1. CSe2 (space group No. 136): HSE06+D3 volume 35.6 Å³/atom
2. TaTi5Sb2 (space group No. 115), +1% uniaxial strain parallel to [001]: DFT-PBEsol volume 17.3 Å³/atom
3. Hf2GaC (space group R3m): r2SCAN+SOC volume 16.2 Å³/atom
4. BaNaTeF (space group No. 129): DFT-PBEsol volume 26.9 Å³/atom